According to r2SCAN meta-GGA, NiCoGe (Pnma) has a nearest neighbours (Co–Ge) of 2.34 Å and a nearest neighbours (Ni–Ge) of 2.41 Å.

According to r2SCAN+rVV10, ScKBr₄ (C2/c) has an energy above hull of 43 meV/atom, a cohesive energy of 3.78 eV/atom and a density of 3.44 g/cm³.

According to r2SCAN meta-GGA, InNiSm (P6̄2m) has a field gradient Vzz (In) of -2.63 ×10²¹ V/m², a field gradient's asymmetry (In) of 0.18, a quadrupole coupling size (In) of 49.1 MHz and a highest NQR line (In) of 8.16 MHz.

At the r2SCAN meta-GGA level, Cu₈Ge₂As (Immm) shows an interband ε2 (0.5 eV) of 71, an interband ε2 (0.75 eV) of 46, an interband ε2 (1 eV) of 24, an interband ε2 (1.25 eV) of 16, an interband ε2 (1.5 eV) of 11 and an interband ε2 (2 eV) of 8.9.

At the r2SCAN meta-GGA level, Pt₄CaSr₂Sb₃ (P4̄m2) shows a states at Fermi level with spin-orbit coupling of 0.45 per eV per atom.

According to r2SCAN+rVV10 shifted to the HSE06 gap, GdNa₃I₂Br₄ (C2) has a refractive index at long wavelengths of 1.76, an electronic permittivity of 3.10, a refractive index at 589 nm of 1.79, a birefringence at long wavelengths of 0.022, a birefringence at 589 nm of 0.026 and a Abbe number of 33.

According to r2SCAN+rVV10, URb₃Te₄ (P2/c) has a distance to the next valence band of its spin of 0.00 eV.

At the r2SCAN meta-GGA level, Zn₄ZrMg₂ (Immm) shows a unscreened plasma energy of free electrons of 4.63 eV, a least unscreened plasma energy over polarisations of 3.51 eV, a lowest plasmon of 13.65 eV, a plasmonic quality −ε1/ε2 at 633 nm of 0.25, a sunlight absorbed by an opaque piece of 35 % and a daylight through a 10 nm film of 21 %.

At the r2SCAN meta-GGA level, RbNaCeO3 (P21/m) shows a computed band gap of 2.49 eV.

According to r2SCAN meta-GGA, Rb4Cd2PbSn (Amm2) has an electron mass (along a) of 0.36 m_e, an electron mass (along b) of 0.55 m_e and an electron mass (along c) of 1.3 m_e.

According to r2SCAN meta-GGA, the 119Sn Mössbauer parameters of SnRhBaGe (P4/nmm) has an isomer shift against CaSnO3 or SnO2 (Sn) of 2.29 mm/s, a quadrupole splitting (Sn) of 0.97 mm/s, a field gradient Vzz (Sn) of -11.7 ×10²¹ V/m² and a field gradient's asymmetry (Sn) of 0.00.

At the r2SCAN meta-GGA level, SnHf₅Sb₂ (I4/mcm) shows a colour CIELAB (L*) of 74, a colour CIELAB (a*) of 3, a colour CIELAB (b*) of 4 and a colour CIELAB (C*) of 5.